Calculated properties

When the (100) facet of Pd5Sn [Cmmm] (8.0 Å thick layer) is calculated with HSE06, the work function is 4.81 eV.
We ran r2SCAN+SOC on the (101) surface of Ti4TaAl5 [P4/mmm] (8.3 Å film) and found that its work function is 3.74 eV.